Simulation summary

ZrSiTe [P4/nmm, #129], uniaxial strain ε = -3% along [110] by DFT (LDA) → lowest optical-branch frequency at the BZ center (negative for an imaginary mode) 81.36 cm⁻¹
GaP [R-3m, #166] by DFT (LDA) → lowest optical-branch frequency at the BZ center (negative for an imaginary mode) 74.09 cm⁻¹
cubic SrTiO3 [Pm-3m, #221], uniaxial strain ε = +2% along [001] by r2SCAN+D3(BJ) → lowest optical-branch frequency at the BZ center (negative for an imaginary mode) -179.5 cm⁻¹
ordered LiTa0.5Nb0.5O3 [R-3, #148] by DFT-PBEsol → lowest optical-branch frequency at the BZ center (negative for an imaginary mode) -93.20 cm⁻¹, average high-frequency dielectric constant 5.860, n∞ (orientational average) 2.421, birefringence n∥ − n⊥ relative to the optic axis 0.108
Cs2BrI [P4/mmm], -1% biaxial strain in the (001) plane by DFT-PBE → lowest optical-branch frequency at the BZ center (negative for an imaginary mode) 31.59 cm⁻¹, average high-frequency dielectric constant 3.120
WGeSi [I4mm, #107], under biaxial strain of +1.5% in the (001) plane, other dimensions fixed by DFT-PBE → lowest optical-branch frequency at the BZ center (negative for an imaginary mode) 163.9 cm⁻¹
Ni3S2 [R32, #155], biaxially strained by +1.5% in the (0001) plane by DFT-PBE → lowest optical-branch frequency at the BZ center (negative for an imaginary mode) 170.0 cm⁻¹
wurtzite AlAs by MACE-MPA-0 (machine-learned potential) → lowest optical-branch frequency at the BZ center (negative for an imaginary mode) 86.02 cm⁻¹